Calculated properties

| Crystal | Symmetry | System | Functional | Remark | Result |
|---|---|---|---|---|---|
| adsorbate-free Cu(111) | - | C atom (bonded to O and 2 C) of intact adsorbed acetone, 1.14 nm⁻² coverage | RPBE ΔSCF on r2SCAN+rVV10 geometries | - | C 1s binding energy (referenced to the Fermi level, calibrated to one measured line) 285.88 eV |
| Ga,Sc-codoped t-Hf0.5Zr0.5O2 (P42/nmc) with 3.12% Ga and 3.12% Sc on the cation sublattice and 1.56% of O sites vacant for charge compensation | - | zero stress, one Hf15Zr15GaScO63 special quasirandom structure (SQS) | HSE06 on r2SCAN+rVV10 geometries | not checked against measurements | calculated band gap (counting any defect levels) 5.8 eV |
| gaseous acnac⁺ | - | singlet, rearranged, cation of: the neutral radical of the 4-methylamino-3-penten-2-onato ligand | ωB97X-D3(BJ) | - | smallest C–H separation 1.088 Å; smallest C–N separation 1.322 Å; shortest C-C distance 1.371 Å; smallest C–O separation 1.351 Å |
| TiSi2(111) (Strukturbericht C54, Si termination) with Zn on one top-plane Si site | - | axis convention a < b < c | rev-vdW-DF2 | this method missed its lab check on pure metals; the clean surface is partly reconstructed | substitutional formation energy E_form (Zn supplied by solid zinc, Si removed to solid silicon) 0.42 eV; energy change on moving the impurity to this site from an equivalent site 4.4 Å below the surface -0.47 eV |
| the reaction Ru(CH2CHCHCH2)* + O* → Ru* + CH2CHCHCH2O* on Ru(0001) | - | - | harmonic transition-state theory on optB88-vdW//rev-vdW-DF2 | the same calculation in rev-vdW-DF2 missed its lab check on barriers | log10 of the forward rate constant in site⁻¹ s⁻¹ at 200 °C and unit coverages -7.9; log10 of the forward rate constant in site⁻¹ s⁻¹ at 300 °C and unit coverages -4.2; log10 of the forward rate constant in site⁻¹ s⁻¹ at 400 °C and unit coverages -1.5; log₁₀(k_−1/s⁻¹), reverse step, per site with θ = 1 for each reacting adsorbate, T = 300 °C 3.2 |
| F-substituted β-Si3N4(10-10) (3.0 N nm⁻² removed from the bare surface, 3 F added per N removed) | - | reaction N(surface) + 3 HF(g) → 3 F(surface) + NH3(g), 1.32 nm² surface cell | RPBE//r2SCAN+rVV10 | not checked against measurements; a rebuilt layer, which a real surface needn't reach | mean reaction energy between zero coverage and this coverage -5.51 eV; avg. reaction energy, initial coverage 2.3 nm⁻², final coverage as stated -2.24 eV |
| water attack on the SiN_x model cluster Si(NH2)2F-NH2 in the aqueous phase with rupture of the Si–N bond | - | 3 additional explicit water molecules, pure water, associative mechanism | ωB97M-V/SMD//B3LYP-D4 | this method missed its lab check; ωB97M-V's Si-N barriers are far below those from measured etch rates | gas-phase ΔE_el part of the activation Gibbs energy at 25 °C 6.4 kJ mol⁻¹; continuum solvation contribution to ΔG‡ at 25 °C 4.1 kJ mol⁻¹; ZPE correction to the activation free energy at 25 °C 5.3 kJ mol⁻¹; ΔH‡_thermal (25 °C, excl. ZPE) -9.0 kJ mol⁻¹; −TΔS‡ at 25 °C 60.6 kJ mol⁻¹ |
| W(110) bearing 0.9 terrace Br per nm² | - | etch step *WBr + *Br → WBr2(g) (the W is an adatom, and takes Br from the terrace), 1.13 nm² surface cell | r2SCAN+rVV10 | not checked against measurements; a higher saddle may lie on the way | barrier for the reverse step, starting from the adsorbed products 0.44 eV |
| perovskite SrTiO3 with 1 In_Ti and 1 Nb_Ti substitutions in 4 formula units | - | minimum-energy configuration among those sampled, fully optimized, P1 symmetry, a ≤ b ≤ c in pseudocubic notation, monodomain, clamped-cell response at 0 K | PBEsol | the same calculation in r2SCAN+rVV10 missed its lab check; functionals disagree on how polar it is; seems to include a switch that may be irreversible; the cell is polar, so this may be a frozen ferroelectric's response; omits the quantum motion that keeps real SrTiO3 non-polar | c-axis relative permittivity between −1 and +1 MV/cm 130; electric polarisation induced by a 1 MV/cm field in the less polarisable sense of the c axis 6.18 μC/cm2; U_stored (1 MV/cm, E ∥ c, stiffer polarity) 2.73 J/cm³; polarization change ΔP from 0 to 1 MV/cm along the softer of the ±c directions 16.58 μC/cm2; c-axis energy storage density (ESD) at 1 MV/cm for the softer polarity 7.08 J/cm³ |
| MFM capacitor of tetragonal (P4mm) BaTiO3 (001) with its Ir-terminated IrAl(001) top and bottom electrodes shorted | - | monodomain ferroelectric of 17 cation planes with BaO terminations, CsCl-type IrAl epitaxially strained to it, atomically sharp interfaces | r2SCAN+rVV10 | not checked against measurements; the electrode is strained by up to 6.2%; carriers spilled into the film in r2SCAN+rVV10, so barriers and fields reflect a pinned band edge, not the interface | polarization perpendicular to the film for the geometry of its central layers, taken at zero electric field 41.6 μC/cm2; electric displacement D at the film center 43.1 μC/cm2 |
| amorphous In-Zn oxide (In:Zn = 1:1) | - | Zn atom (bonded to 4 O; 3.92 Å from the defect) at an O vacancy holding one H (charge +1; as H on metal; the missing O was bonded to 2 In and 1 Zn; nearest metals In at 2.0 Å, Zn at 2.1 Å, In at 2.2 Å, In at 3.1 Å and Zn at 3.7 Å) | HSE06 on r2SCAN geometries | such values missed their lab check; a learned potential made the glass | QCC C_Q for Zn-67 28.4 MHz |
| c-indium oxide | - | Al substituting for In complexed with N substituting for O, most favourable atomic arrangement for each defect charge | r²SCAN | not checked against measurements | minimum principal component of the elastic dipole tensor, charge state +1, Fermi level at the valence band maximum (positive for expansion) -14.0 eV; middle eigenvalue of the elastic dipole tensor, charge state +1, E_F at the valence band maximum (positive for lattice expansion) -8.2 eV; largest principal value of the elastic dipole tensor in charge state +1 with the Fermi level at the VBM (positive for lattice expansion) -4.9 eV |
| zinc-blende GaP | F-43m | Sn on P's site | r2SCAN with HSE06 band edges | this method missed its lab check on levels | 0–0 transition energy for electron capture starting from charge state 0 1.49 eV; relaxation energy for electron capture in charge state 0 0.25 eV; average phonon energy ⟨ħω⟩ for electron trapping at a defect of charge 0 31 meV; Huang–Rhys factor S (lower bound, electron capture, q = 0) 8.1; classical CC-diagram barrier to nonradiative electron trapping by a defect of charge 0 1.51 eV; 300 K emission peak width (FWHM) for capture of a CBM electron by the 0 charge state 0.29 eV |
| added Cu atom in a-ZrO2 | - | charge state +1, averaged over cells | r2SCAN+rVV10 on r2SCAN geometries | not checked against measurements; a learned potential made the glass | overall barrier to travel 10 Å from the most stable position 2.16 eV |
| hydroxylated α-Al2O3(0001) with a bridging OH density of 15.3 nm⁻² | - | band of the O-H stretch of weakly hydrogen-bonded OH bonded to two Al (2 modes per cell) at the reacting site after the step O-H* + SiMe3(NMe2) → O-SiMe3* + HNMe2, cell area 1.4 nm² | r2SCAN+rVV10 | such values missed their lab check in r2SCAN+rVV10; the product may have lower forms | mean harmonic wavenumber weighted by IR intensity 3863 1/cm; harmonic vibrational frequency upon H-to-D isotopic substitution 2811 1/cm |
| zinc-blende gallium arsenide | F-43m | Si substituting for Ga complexed with an As vacancy, net magnetization 0 μB (q = +2), 1 μB (q = +1), metastable geometry for q = +2 | HISS + one-dimensional multiphonon theory with HSE06 coupling | one charge is never the lowest (negative U); the pair isn't bound at some charges; one vibration describes it poorly; such values missed their lab check badly, and real capture can be far faster | direct non-radiative multiphonon capture cross-section for holes at room temperature, defect initially in charge state +1 2.1e-15 cm² |
| amorphous multicomponent oxide with In, Ga and Zn cations in a mole ratio of 1:2:1 | - | O atom (neighbours Ga at 1.82 Å (which has 4 O), In at 2.21 Å (4 O), In at 2.24 Å (6 O); 4.9 Å from the defect) at an O vacancy holding one H (charge 0; as H on metal; the missing O was bonded to 1 In and 2 Ga; nearest metals Ga at 1.9 Å, Ga at 1.9 Å, Zn at 3.0 Å, Ga at 3.1 Å and Ga at 3.2 Å) | HSE06 on r2SCAN geometries | not checked against measurements; a learned potential made the glass; this form is never the stable one in HSE06 | one-third of the trace of the ¹⁷O hyperfine tensor -63.7 MHz; smallest-magnitude ¹⁷O A-tensor principal component -53.9 MHz; oxygen-17 principal hyperfine parameter A of intermediate magnitude -54.1 MHz; principal ¹⁷O hyperfine coupling constant of largest magnitude -83.2 MHz |
| orthorhombic Pca2₁ HfO2 | - | (011)-oriented film, 0% biaxial strain | LDA | not checked against measurements | lattice parameter a 5.182 Å; lattice parameter b 4.977 Å; c 4.997 Å |
| amorphous multicomponent oxide with In, Ga and Zn cations in a mole ratio of 3:1:1 | - | O atom (bonded to 2 In and 1 Ga; 2.83 Å from the defect) at an O vacancy holding one H (charge +1; as H on metal; the missing O was bonded to 3 In and 1 Ga; nearest metals Ga at 2.0 Å, In at 2.3 Å, In at 2.4 Å, In at 2.5 Å and In at 2.9 Å) | LAK on r2SCAN geometries | such values missed their lab check; a learned potential made the glass | nuclear quadrupole coupling constant C_Q of ¹⁷O 2.72 MHz |
| dimerized Si(100) (2×1) with a monolayer of H, one on each dimer atom | - | C atom (in C5H3F6O2; bonded to H, O and 2 C) of reacted hexafluoroacetylacetone (enol) (turned into C5H3F6O2 (with H from the slab, on Si)), 0.85 nm⁻² coverage | PBEsol ΔSCF on r2SCAN+rVV10 geometries | not checked against measurements; other products may be lower | change in carbon 1s binding energy from that of carbon bonded to O and 2 C in gaseous hexafluoroacetylacetone at heavy-atom distances of 1.23, 1.43 and 1.54 Å -2.47 eV |
| HF-induced Si–C bond scission in SiF3–CH3 (low-k OSG cluster model) in water | - | 2 added explicit waters, c(etchant) = 1 mol/L, along the associative path | ωB97M-V/SMD//B3LYP-D4 | this method missed its lab check; the change with temperature is unreliable | ΔG‡ at 80 °C (maximum rise in G from the reactants or any prior minimum) 152.5 kJ mol⁻¹; decadic logarithm of the Eyring–Polanyi rate per bond in s⁻¹ at 80 °C with etchant at 1 mol dm⁻³ -9.7 |
| electron-attachment-induced cleavage of vapor-phase RhOF2 into neutral RhOF and the atomic fluorine anion | - | - | r2SCAN-D4//ωB97X-D3(BJ) | not checked against measurements | thermochemical reaction threshold ΔE(0 K) 0.59 eV |
| amorphous InGaZnO4 quenched at 270 K/ps | - | O atom (bonded to 2 Ga and 1 Zn; 2.79 Å from the defect) at an O vacancy holding two H (charge +2; as one H on metal and a hydroxyl; the missing O was bonded to 1 In, 1 Ga and 2 Zn; nearest metals Ga at 1.8 Å, In at 2.1 Å, Zn at 2.4 Å, Zn at 2.5 Å and In at 3.5 Å) | HSE06 on r2SCAN geometries | such values missed their lab check; a learned potential made the glass | nuclear quadrupole coupling constant C_Q of ¹⁷O 6.26 MHz |
| monoclinic HfO2(001) on amorphous SiO2 | - | model's 6 O atoms bonded to two Hf in the monoclinic HfO2 in a stack | PBEsol on HSE06 geometries | atoms' shifts narrowly missed their lab check; one small model of the interface | mean initial-state O 1s binding-energy shift (relative to the mean line inside the monoclinic HfO2) -0.72 eV; lowest initial-state O 1s binding-energy shift (relative to the mean line inside the monoclinic HfO2) -0.88 eV; highest initial-state O 1s binding-energy shift (relative to the mean line inside the monoclinic HfO2) -0.54 eV |